Calculated properties

Q: What does r2SCAN meta-GGA give for the (0001) surface plane of Ba3Ca4H12Cl2 in P-6, no. 174?
A: The surface energy is 0.59 J/m².

Q: What does r2SCAN meta-GGA give for the (100) surface of LiCoC4O4 in P-43m (no spin)?
A: The surface energy is 0.17 J/m².

Q: What does r2SCAN meta-GGA give for the (10-10) surface plane of Be11GeSe12 in P-31m, no. 162?
A: The surface energy is 0.04 J/m².

Task: estimate the r²SCAN+rVV10 result for the (0001) surface of CH in P-3m1.
Answer: surface energy 0.14 J/m²

Task: estimate the r2SCAN meta-GGA result for the (113) surface plane of lithium iron dioxide (LiFeO2) in Cmc21, no. 36 (remark: perhaps lowered by a distortion).
Answer: surface energy 1.21 J/m²

Q: What does r2SCAN meta-GGA give for the (131) surface plane of Y6RhSe5 in C2/m, no. 12?
A: The surface energy is 0.70 J/m².

Task: estimate the r2SCAN meta-GGA result for the (0001) surface plane of CoSc3O6 in R-3, no. 148 (NM calculation) (remark: may be polar).
Answer: surface energy 1.79 J/m²

Q: What does r2SCAN meta-GGA give for the (010) surface plane of HgAl4 in Cmcm, no. 63 (alternative termination)?
A: The surface energy is 0.29 J/m².

Task: estimate the r²SCAN+rVV10 result for the (100) surface plane of BaSnSb2 in I4/mcm, no. 140.
Answer: surface energy 0.59 J/m²

Task: estimate the r²SCAN+rVV10 result for the (131) surface of ThSi in Cmcm.
Answer: surface energy 1.52 J/m²

Q: What does r2SCAN meta-GGA give for the (312) surface of Zn14AuInS16 in I-42m (remark: may be polar)?
A: The surface energy is 0.73 J/m².

Q: What does r2SCAN meta-GGA give for the (2-1-12) surface plane of AgHfTi2S6 in P-31m, no. 162?
A: The surface energy is 0.39 J/m².

Task: estimate the r2SCAN meta-GGA result for the (10-10) surface plane of Cu18In9Ga8SbO36 in P-3m1, no. 164.
Answer: surface energy 0.58 J/m²

Task: estimate the r2SCAN meta-GGA result for the (011) surface plane of LaYCu4 in Immm, no. 71.
Answer: surface energy 1.06 J/m²

Task: estimate the r2SCAN meta-GGA result for the (10-10) surface of AgAu6Sc7O14 in P63/m.
Answer: surface energy 1.05 J/m²

Task: estimate the r2SCAN meta-GGA result for the (0001) surface plane of KSc6Zr2N9 in P63/mmc, no. 194 (remark: may be polar).
Answer: surface energy 2.20 J/m²